Computed values

a-Ga-Zn-O (cation ratio Ga:Zn = 1:5), Zn atom (neighbours O at 1.95, 1.98, 2.03 and 2.13 Å; nearest metal Zn at 2.87 Å; 3.05 Å from the defect) at an O vacancy (charge +1; the missing O was bonded to 4 Zn; nearest metals Zn at 1.8 Å, Zn at 2.3 Å, Zn at 2.5 Å, Zn at 2.7 Å and Zn at 3.1 Å); HSE06 on r²SCAN geometries (remark: not checked against measurements; a learned potential made the glass; it may ionize in a larger cell; the isotropic part lacks core polarization; this form is never the stable one in HSE06); isotropic ⁶⁷Zn hyperfine coupling constant 30.5 MHz; principal value of A(⁶⁷Zn) with the smallest magnitude 28.4 MHz; intermediate-magnitude principal value of the ⁶⁷Zn hyperfine tensor 29.4 MHz; ⁶⁷Zn hyperfine principal value (largest in magnitude) 33.7 MHz
amorphous 5:1:6 indium-gallium-zinc oxide, Zn atom (neighbours O at 1.89, 1.96 and 2.06 Å; H at 1.63 Å; nearest metal Zn at 2.79 Å; 1.63 Å from the defect) at interstitial H (charge 0; as H on metal; nearest metals Zn at 1.6 Å, Zn at 1.8 Å, Zn at 2.4 Å, Zn at 3.2 Å and Zn at 3.3 Å); HSE06 on r²SCAN geometries (remark: a learned potential made the glass; the structure isn't a minimum in HSE06; the isotropic part lacks core polarization; this form is never the stable one in HSE06); isotropic ⁶⁷Zn hyperfine coupling constant 34.9 MHz; principal value of A(⁶⁷Zn) with the smallest magnitude 25.7 MHz; intermediate-magnitude principal value of the ⁶⁷Zn hyperfine tensor 28.8 MHz; ⁶⁷Zn hyperfine principal value (largest in magnitude) 50.2 MHz
a-In-Zn-O (cation ratio In:Zn = 1:3), Zn atom (neighbours O at 1.97, 1.98, 1.99 and 2.04 Å; H at 1.76 Å; nearest metal Zn at 2.77 Å; 1.76 Å from the defect) at interstitial H (charge 0; as H on metal; nearest metals Zn at 1.8 Å, Zn at 1.8 Å, Zn at 2.4 Å, Zn at 3.0 Å and Zn at 3.1 Å); r²SCAN (remark: a learned potential made the glass; the structure isn't a minimum in HSE06; the isotropic part lacks core polarization; this form is never the stable one in HSE06); isotropic ⁶⁷Zn hyperfine coupling constant -52.3 MHz; principal value of A(⁶⁷Zn) with the smallest magnitude -35.9 MHz; intermediate-magnitude principal value of the ⁶⁷Zn hyperfine tensor -52.9 MHz; ⁶⁷Zn hyperfine principal value (largest in magnitude) -67.9 MHz
InGaZnO4 quenched into the amorphous state at 3 K ps⁻¹, Zn atom (neighbours O at 1.94, 2.00, 2.04 and 2.14 Å; H at 1.66 Å; nearest metal Ga at 2.80 Å; 1.66 Å from the defect) at interstitial H (charge 0; as H on metal; nearest metals Zn at 1.7 Å, Ga at 2.2 Å, Ga at 2.7 Å, In at 2.9 Å and Zn at 3.2 Å); HSE06 on r²SCAN geometries (remark: a learned potential made the glass; the isotropic part lacks core polarization; this form is never the stable one in HSE06); isotropic ⁶⁷Zn hyperfine coupling constant -39.4 MHz; principal value of A(⁶⁷Zn) with the smallest magnitude -17.3 MHz; intermediate-magnitude principal value of the ⁶⁷Zn hyperfine tensor -42.0 MHz; ⁶⁷Zn hyperfine principal value (largest in magnitude) -59.1 MHz
amorphous 2:1:1 indium-gallium-zinc oxide, Zn atom (neighbours O at 1.94, 1.95, 2.05 and 2.27 Å; H at 1.67 Å; nearest metal In at 2.99 Å; 1.67 Å from the defect) at an O vacancy holding two H (charge +1; as two H on metals; the missing O was bonded to 1 In, 1 Ga and 2 Zn; nearest metals In at 1.8 Å, Zn at 2.2 Å, Zn at 2.2 Å, Ga at 2.3 Å and Zn at 3.5 Å); r²SCAN (remark: a learned potential made the glass; the structure isn't a minimum in HSE06; the isotropic part lacks core polarization; this form is never the stable one in HSE06); isotropic ⁶⁷Zn hyperfine coupling constant -55.1 MHz; principal value of A(⁶⁷Zn) with the smallest magnitude -43.9 MHz; intermediate-magnitude principal value of the ⁶⁷Zn hyperfine tensor -48.1 MHz; ⁶⁷Zn hyperfine principal value (largest in magnitude) -73.3 MHz
amorphous 1:1:4 indium-gallium-zinc oxide, metal with the most spin at an O vacancy (charge +1); LAK on r²SCAN geometries (remark: not checked against measurements; a learned potential made the glass; the isotropic part lacks core polarization; such forms are almost never the stable ones; most sites may ionize in a larger cell); isotropic ⁶⁷Zn hyperfine coupling (mean over 9 sites where that is Zn) 296 MHz; isotropic ⁶⁷Zn hyperfine coupling (lowest of 9 sites where that is Zn) 219 MHz; isotropic ⁶⁷Zn hyperfine coupling (highest of 9 sites where that is Zn) 441 MHz; scatter (1σ) of the isotropic ⁶⁷Zn hyperfine coupling (over 9 sites where that is Zn) 80 MHz
amorphous 2:1:2 indium-gallium-zinc oxide, Zn atom (neighbours O at 1.89, 1.91 and 1.98 Å; nearest metal Ga at 2.88 Å; 1.9 Å from the defect) at an O vacancy (charge +1; the missing O was bonded to 1 In, 1 Ga and 1 Zn; nearest metals Ga at 1.7 Å, Zn at 1.9 Å, In at 2.1 Å, Zn at 3.3 Å and In at 3.4 Å); LAK on r²SCAN geometries (remark: not checked against measurements; a learned potential made the glass; the isotropic part lacks core polarization; this form is never the stable one in HSE06); isotropic ⁶⁷Zn hyperfine coupling constant 93.0 MHz; principal value of A(⁶⁷Zn) with the smallest magnitude 81.0 MHz; intermediate-magnitude principal value of the ⁶⁷Zn hyperfine tensor 87.0 MHz; ⁶⁷Zn hyperfine principal value (largest in magnitude) 111 MHz
a-In-Zn-O (cation ratio In:Zn = 1:2), Zn atom (neighbours O at 1.94, 1.97, 2.00 and 2.14 Å; H at 1.97 Å; nearest metal Zn at 2.86 Å; 1.97 Å from the defect) at interstitial H (charge 0; as H on metal; nearest metals Zn at 1.8 Å, Zn at 2.0 Å, In at 2.2 Å, Zn at 3.1 Å and Zn at 3.1 Å); HSE06 on r²SCAN geometries (remark: a learned potential made the glass; the structure isn't a minimum in HSE06; the isotropic part lacks core polarization; this form is never the stable one in HSE06); isotropic ⁶⁷Zn hyperfine coupling constant -35.9 MHz; principal value of A(⁶⁷Zn) with the smallest magnitude -31.6 MHz; intermediate-magnitude principal value of the ⁶⁷Zn hyperfine tensor -34.8 MHz; ⁶⁷Zn hyperfine principal value (largest in magnitude) -41.5 MHz
amorphous 1:3:2 indium-gallium-zinc oxide, Zn atom (neighbours O at 1.93, 1.97, 2.02 and 2.31 Å; nearest metal Ga at 2.87 Å; 1.96 Å from the defect) at an O vacancy (charge +1; the missing O was bonded to 2 Ga and 1 Zn; nearest metals Ga at 1.7 Å, Ga at 1.8 Å, Zn at 2.0 Å, Ga at 2.7 Å and Zn at 3.4 Å); LAK on r²SCAN geometries (remark: not checked against measurements; a learned potential made the glass; the isotropic part lacks core polarization; this form is never the stable one in HSE06); isotropic ⁶⁷Zn hyperfine coupling constant 28.6 MHz; principal value of A(⁶⁷Zn) with the smallest magnitude 20.4 MHz; intermediate-magnitude principal value of the ⁶⁷Zn hyperfine tensor 20.9 MHz; ⁶⁷Zn hyperfine principal value (largest in magnitude) 44.5 MHz
amorphous 1:3:6 indium-gallium-zinc oxide, Zn atom (neighbours O at 1.92, 2.03 and 2.06 Å; H at 1.70 Å; nearest metal Zn at 3.16 Å; 1.7 Å from the defect) at an O vacancy holding one H (charge 0; as H on metal; the missing O was bonded to 4 Zn; nearest metals Zn at 2.0 Å, Zn at 2.0 Å, Zn at 2.0 Å, Zn at 2.2 Å and Zn at 3.2 Å); r²SCAN (remark: not checked against measurements; a learned potential made the glass; it may ionize in a larger cell; the isotropic part lacks core polarization; this form is never the stable one in HSE06); isotropic ⁶⁷Zn hyperfine coupling constant 30.0 MHz; principal value of A(⁶⁷Zn) with the smallest magnitude 27.8 MHz; intermediate-magnitude principal value of the ⁶⁷Zn hyperfine tensor 28.0 MHz; ⁶⁷Zn hyperfine principal value (largest in magnitude) 34.1 MHz
amorphous 1:1:2 indium-gallium-zinc oxide, Zn atom (neighbours O at 1.91, 1.98 and 2.05 Å; nearest metal In at 3.00 Å; 2.16 Å from the defect) at an O vacancy holding one H (charge 0; as H on metal; the missing O was bonded to 1 In and 2 Zn; nearest metals In at 1.6 Å, Zn at 2.2 Å, Zn at 2.4 Å, Zn at 3.1 Å and Ga at 3.4 Å); LAK on r²SCAN geometries (remark: not checked against measurements; a learned potential made the glass; it may ionize in a larger cell; the isotropic part lacks core polarization; this form is never the stable one in HSE06); isotropic ⁶⁷Zn hyperfine coupling constant 83.0 MHz; principal value of A(⁶⁷Zn) with the smallest magnitude 76.0 MHz; intermediate-magnitude principal value of the ⁶⁷Zn hyperfine tensor 79.0 MHz; ⁶⁷Zn hyperfine principal value (largest in magnitude) 94.0 MHz
amorphous 3:2:1 indium-gallium-zinc oxide, Zn atom (neighbours O at 1.93, 1.98, 2.00 and 2.01 Å; nearest metal In at 2.97 Å; 3.75 Å from the defect) at interstitial H (charge 0; as H on metal; nearest metals Zn at 1.7 Å, Ga at 2.5 Å, In at 2.8 Å, Ga at 2.9 Å and In at 2.9 Å); r²SCAN (remark: a learned potential made the glass; the isotropic part lacks core polarization; this form is never the stable one in HSE06); isotropic ⁶⁷Zn hyperfine coupling constant -5.6 MHz; principal value of A(⁶⁷Zn) with the smallest magnitude -3.7 MHz; intermediate-magnitude principal value of the ⁶⁷Zn hyperfine tensor -5.6 MHz; ⁶⁷Zn hyperfine principal value (largest in magnitude) -7.4 MHz
a-Ga-Zn-O (cation ratio Ga:Zn = 1:1), Zn atom (neighbours O at 1.98, 1.99, 2.04 and 2.07 Å; nearest metal Ga at 2.87 Å; 4.38 Å from the defect) at an O vacancy holding one H (charge 0; as H on metal; the missing O was bonded to 2 Ga and 2 Zn; nearest metals Ga at 1.8 Å, Ga at 1.8 Å, Zn at 2.3 Å, Zn at 2.3 Å and Zn at 3.5 Å); r²SCAN (remark: not checked against measurements; a learned potential made the glass; the isotropic part lacks core polarization; this form is never the stable one in HSE06); isotropic ⁶⁷Zn hyperfine coupling constant 18.9 MHz; principal value of A(⁶⁷Zn) with the smallest magnitude 18.4 MHz; intermediate-magnitude principal value of the ⁶⁷Zn hyperfine tensor 18.9 MHz; ⁶⁷Zn hyperfine principal value (largest in magnitude) 19.2 MHz
amorphous 4:2:3 indium-gallium-zinc oxide, Zn atom (neighbours O at 1.87, 1.89 and 2.09 Å; nearest metal Ga at 2.97 Å; 2.06 Å from the defect) at an O vacancy (charge +1; the missing O was bonded to 1 In, 1 Ga and 2 Zn; nearest metals Ga at 1.7 Å, Zn at 2.1 Å, Zn at 2.2 Å, In at 2.4 Å and Zn at 3.5 Å); LAK on r²SCAN geometries (remark: not checked against measurements; a learned potential made the glass; the isotropic part lacks core polarization; this form is never the stable one in HSE06); isotropic ⁶⁷Zn hyperfine coupling constant 7.6 MHz; principal value of A(⁶⁷Zn) with the smallest magnitude -0.2 MHz; intermediate-magnitude principal value of the ⁶⁷Zn hyperfine tensor 6.3 MHz; ⁶⁷Zn hyperfine principal value (largest in magnitude) 16.6 MHz
a-Ga-Zn-O (cation ratio Ga:Zn = 1:2), Zn atom (neighbours O at 1.93, 1.97, 2.07 and 2.07 Å; nearest metal Ga at 2.87 Å; 1.84 Å from the defect) at an O vacancy (charge +1; the missing O was bonded to 2 Ga and 1 Zn; nearest metals Zn at 1.8 Å, Ga at 1.9 Å, Ga at 2.3 Å, Zn at 2.8 Å and Ga at 3.4 Å); LAK on r²SCAN geometries (remark: not checked against measurements; a learned potential made the glass; it may ionize in a larger cell; the isotropic part lacks core polarization; this form is never the stable one in HSE06); isotropic ⁶⁷Zn hyperfine coupling constant 29.9 MHz; principal value of A(⁶⁷Zn) with the smallest magnitude 26.7 MHz; intermediate-magnitude principal value of the ⁶⁷Zn hyperfine tensor 29.1 MHz; ⁶⁷Zn hyperfine principal value (largest in magnitude) 34.0 MHz
amorphous 1:2:1 indium-gallium-zinc oxide, Zn atom (neighbours O at 1.91, 1.92 and 2.09 Å; nearest metal Zn at 2.92 Å; 1.76 Å from the defect) at an O vacancy (charge +1; the missing O was bonded to 1 Ga and 3 Zn; nearest metals Zn at 1.8 Å, Zn at 1.8 Å, Zn at 2.1 Å, Ga at 2.7 Å and In at 3.5 Å); r²SCAN (remark: not checked against measurements; a learned potential made the glass; it may ionize in a larger cell; the isotropic part lacks core polarization; this form is never the stable one in HSE06); isotropic ⁶⁷Zn hyperfine coupling constant 210 MHz; principal value of A(⁶⁷Zn) with the smallest magnitude 202 MHz; intermediate-magnitude principal value of the ⁶⁷Zn hyperfine tensor 204 MHz; ⁶⁷Zn hyperfine principal value (largest in magnitude) 226 MHz